Calculated properties

We ran HSE06 hybrid DFT on Ge2 Si3 Sn3 [#156] (at 0.5 GPa) and found that its DOS near E_F (about ±0.2 eV) is 0.097 states/eV per atom.
We ran optB88-vdW on TiZrVSe6 [R3] and found that its DOS near E_F (about ±0.2 eV) is 0.550 states/eV per atom, its spin polarisation near the Fermi level is 77.54 % and its largest local spin magnetic moment μ_spin is 1.371 μ_B.
As measured, unstrained LaAlO3 (perovskite, R-3c) has a band gap of 5.6 eV. When rhombohedral lanthanum aluminum oxide [#167] (+1.5% shear strain between [1-100] and [11-20]) is calculated with r2SCAN0, the calculated minimum vertical band gap is 6.282 eV.
We ran MACE-MPA-0 (machine-learned potential) on Mg1 Mn4 Nb1 [#216] and found that its Hill-averaged shear modulus G_H is 58.29 GPa, its polycrystalline Young's modulus (Hill) is 154.4 GPa, its C11 is 212.4 GPa, its C12 is 113.3 GPa, its C44 is 64.97 GPa and its Hill-averaged Poisson ratio is 0.324.
When Ge1 Ti1 [#71] is calculated with PBEsol+DMFT, the calculated electronic band gap is 0.00 eV.
When Ta4NbW [C2/m] (+0.8% biaxial strain in the (010) plane) is calculated with r2SCAN meta-GGA, the lattice parameter a is 10.47 Å, the unit-cell parameter b is 3.239 Å, the c-axis length is 6.630 Å, the D_calc is 15.58 g/cm^3, the mean nearest-neighbour (NN) spacing is 2.805 Å and the shortest bond length from Nb to its first coordination sphere is 2.838 Å.
When As2 Ba1 Ti1 [#194] is calculated with SevenNet-0 (machine-learned potential), the average volume per atom is 25.7 Å^3/atom.
When Al4 C1 O3 S1 [#36] is calculated with DFT (PBEsol), the electron effective mass is 0.33 m_0.
We ran DFT-LDA on Ca1 Ga1 Zn1 Zr1 [#216] and found that its enthalpy of formation is -0.27 eV/atom.
We ran r2SCAN meta-GGA on Ca1 Sn1 Te2 [#166] (remark: without LO-TO splitting) and found that its top zone-centre optical mode is 182 cm⁻¹.
When S6 Sn1 Zr2 [#12] is calculated with r2SCAN+rVV10, the enthalpy of formation is -1.41 eV/atom.
We ran r2SCAN meta-GGA on Au2 Zn1 [#139] and found that its softest optical mode frequency at q = 0 (negative if unstable) is 60.33 cm⁻¹.
When Cu1 Ni1 Sn1 [#139] is calculated with LDA (VWN), the DOS near E_F (about ±0.2 eV) is 0.415 states/eV per atom.
We ran HSE12s on half-Heusler TiPtGe [F-43m] (at 10 GPa) and found that its calculated electronic band gap is 1.59 eV.
When Sc2InGaO6 [P-3m1] (-2% uniaxial strain along [0001]) is calculated with vdW-DF-C09, the calculated electronic band gap is 2.07 eV.
We ran PET-OMat-S (machine-learned potential) on Pt6 Ta1 V1 [#65] (+2.4% biaxial strain in the (001) plane, other dimensions held) (remark: without LO-TO splitting) and found that its top zone-centre optical mode is 166 cm⁻¹.